First-principles data

β-Si3N4(0001) terminated with 6.0 NH2/nm² and 6.0 NH/nm², etch step (*N)Si(OH)3 + H2O(g) → *NH + Si(OH)4(g) (H2O breaking the last Si-N back bond; once the site has reacted with 2 H2O), 1.50 nm² cell
functional: ωB97M-V//r2SCAN+rVV10
remark: r2SCAN+rVV10 missed its lab check on barriers
activation barrier (from the adsorbed state): 1.80 eV
transition-state energy (relative to the separated reactants): 1.26 eV
reverse barrier (from the adsorbed products): 2.50 eV

α-cristobalite SiO2(101) with 4.9 F per nm², ligand transfer F* + Ga(CH3)3 → CH3* + GaF(CH3)2, which hands CH3 to a top Si atom (originally bonded to 3 O and 1 F), 1.63 nm² cell
functional: rev-vdW-DF2//r2SCAN+rVV10
remark: r2SCAN+rVV10 missed its lab check on barriers
activation barrier (from the adsorbed state): 0.98 eV
transition-state energy (relative to the separated reactants): 0.66 eV
reverse barrier (from the adsorbed products): 0.92 eV
overall barrier (largest rise from any state to a later one, desorption included): 0.98 eV

clean Si(001)-2×1, reaction SiH4(g) → SiH3* + H* (dissociative adsorption; SiH3 goes to the Ge atom and H to the Si atom) at the two atoms of one dimer (bare Si and bare Ge), 2.36 nm² cell
functional: HSE06-D3(BJ)//r2SCAN+rVV10
remark: r2SCAN+rVV10 missed its lab check on barriers
activation barrier (from the adsorbed state): 0.46 eV
transition-state energy (relative to the separated reactants): -0.14 eV
reverse barrier: 1.87 eV
overall barrier (largest rise from any state to a later one): 0.46 eV

Si(001)-(2×1) with SB steps having rebonded edges and H passivation away from the reaction site, reaction AsH3(g) → AsH2* + H* (dissociative adsorption) at two neighbouring rebonded atoms at a step's foot (bare Si and bare Si), 4.73 nm² cell
functional: r2SCAN+rVV10
remark: this method missed its lab check on barriers; no saddle was found; the barrier from the intact adsorbed state is unknown
activation barrier (from the start of the path): 0.00 eV

bare a-HfO2, etch step *HfBr + HBr(g) → *HfBr-Br + H (on 1 O) (HBr splitting its H-Br bond; once the site has reacted with 1 HBr), 1.19 nm² cell
functional: RPBE//r2SCAN+rVV10
remark: not checked against measurements; a barrierless path may exist; a lower path may exist; one patch of a glass that a learned potential made
activation barrier (from the adsorbed state): 0.79 eV
transition-state energy (relative to the separated reactants): 0.70 eV